## MgNi6Ga8 (space group R-3)
DFT (r2SCAN) results
density of states N(E) averaged over approximately E_F ± 0.4 eV: 0.305 states/eV per atom